DFT-r2SCAN gives N₃NbTiZr (space group I4mm) a lattice constant a of 3.130 Å and a lattice constant c of 13.35 Å.
DFT-HSE06 gives Al₇As₂InP₆ (space group Cm) a lattice constant a of 25.83 Å, a lattice constant b of 3.940 Å and a lattice constant c of 6.827 Å.
DFT-PBEsol predicts that lithium hexafluoroplatinate(IV) (Li₂PtF₆) (space group P4₂/mnm) has a lattice constant a of 4.647 Å, a lattice constant c of 9.175 Å, a density of 5.414 g/cm³, a mean distance to the nearest neighbour of 1.960 Å and a shortest distance between two atoms of 1.944 Å. In experiments on Li2PtF6 (P42/mnm), a = 4.65, c = 9.14 Å (trirutile). In experiments on Li2PtF6 (Na2SnF6 type, P21/c), the density is 5.41 g/cm³ (X-ray).
DFT-r2SCAN gives CoMoRu₂ (space group P-6m2) a lattice constant a of 2.714 Å, a lattice constant c of 8.473 Å, a density of 10.97 g/cm³, a mean distance to the nearest neighbour of 2.607 Å and a shortest distance between two atoms of 2.580 Å.
DFT-PBEsol gives PtSTe (space group P21/m) a lattice constant a of 5.029 Å, a lattice constant b of 3.828 Å, a lattice constant c of 6.584 Å, a density of 9.299 g/cm³, a mean distance to the nearest neighbour of 2.486 Å and a β of the conventional cell of 91.87 °.
DFT-r2SCAN gives Ir substituting for Co in FeCoNi2B2 (space group Cm) (1 in 6) a lattice constant a of 7.008 Å, a lattice constant b of 4.217 Å, a lattice constant c of 5.028 Å, a mean distance from the doped site to its 15 nearest neighbours of 2.526 Å and a change in volume per atom of 1.864 %.
DFT-r2SCAN gives Fe replacing Pt in H₅K₃Pt (space group P4/mbm) (1 of 4 replaced) a lattice constant a of 7.335 Å, a lattice constant c of 5.734 Å, a mean distance from the doped site to its 4 nearest neighbours of 1.621 Å and a change in volume per atom of -0.063 %.
DFT-r2SCAN predicts that Sc5PtAu4 (space group P4/mmm) has a lattice constant a of 3.386 Å, a lattice constant c of 16.60 Å, a density of 10.53 g/cm³, a mean distance to the nearest neighbour of 2.901 Å and a shortest distance between two atoms of 2.861 Å.
DFT-r2SCAN predicts that C substituting for B in SrPt2B (space group P3212) (1 in 9) has a lattice constant a of 5.634 Å, a lattice constant c of 7.573 Å, a mean distance from the doped site to its 4 nearest neighbours of 2.086 Å and a change in volume per atom of -0.354 %.
DFT-r2SCAN predicts that In replacing Ge (site 5 of 5) in Ge₅Sn (space group P2₁) (1 of 20 replaced) has a lattice constant a of 6.115 Å, a lattice constant b of 6.102 Å, a lattice constant c of 7.364 Å, a mean distance from the doped site to its 4 nearest neighbours of 2.721 Å and a change in volume per atom of 1.843 %.
DFT-PBEsol gives a (11-20) surface slab of F₂TlV (≈10-Å-thick layer, indices in the ordered crystal's lattice basis) a lattice constant a of 5.654 Å, a lattice constant b of 8.519 Å, a mean distance to the nearest neighbour of 2.313 Å and a height between the outermost atoms of 7.980 Å.
DFT-r2SCAN predicts that Ta replacing W in Nb₂Si₄TiW (space group Pmm2) (1 of 4 replaced) has a lattice constant a of 3.273 Å, a lattice constant b of 7.835 Å, a lattice constant c of 4.815 Å, a mean distance from the doped site to its 12 nearest neighbours of 2.841 Å and a change in volume per atom of 0.500 %.